| Crystal | Space group | Case | Method | Remark | E_form [eV per atom] |
|---|---|---|---|---|---|
| HgPb3S4 | Pm-3m | - | DFT-PBE | doubtful: it includes the strain energy of another functional's geometry | -0.4 |
| SnSeS | Imma, no. 74 | - | DFT-PBEsol | - | -0.4 |
| RuPtCu2Al4 | Cmm2, no. 35 | - | r²SCAN+rVV10 | doubtful: it includes the strain energy of another functional's geometry | -0.7 |
| In2Ga2As3Sb | Pm, no. 6 | - | DFT-PBEsol | - | -0.2 |
| SnGeSi5C5 | Cm | - | DFT-r2SCAN | - | 0.6 |
| Hf4TiSnS12 | P-1, no. 2 | sheet, 1 layer | r²SCAN+D3(BJ) | - | -1.5 |
| gallium monosulfide (GaS) | R3m, no. 160 | sheet, 1 layer | DFT (LDA) | - | -0.7 |
| MgZn2Se3 | Imm2, no. 44 | - | TPSS | doubtful: it includes the strain energy of another functional's geometry | -0.9 |